Computed values

Sc$_{2}$C(0001) (P$\bar{3}$m1)/ZrSi$_{2}$(021) (Cmcm) by r2SCAN+rVV10 → work per unit area to separate the interface into two free surfaces 2.89 J/m^2, minimum distance across the interface d$_{min}$ 2.52 angstrom, work function difference (Sc$_{2}$C minus ZrSi$_{2}$) -0.58 eV
WB$_{2}$(0001) (P6$_{3}$/mmc)/Nb$_{3}$Sn(110) (Pm$\bar{3}$n) by r2SCAN+rVV10 → work per unit area to separate the interface into two free surfaces 4.71 J/m^2, minimum distance across the interface d$_{min}$ 2.23 angstrom, work function difference (WB$_{2}$ minus Nb$_{3}$Sn) 2.68 eV